Cd2Zn6SeTe7 (Pmm2, No. 25) by HSE06 (remark: doubtful: it includes the strain energy of another functional's geometry) => mixing energy relative to Zn8SeTe7 and Cd8SeTe7 in the Pmm2 structure 22.16 meV atom⁻¹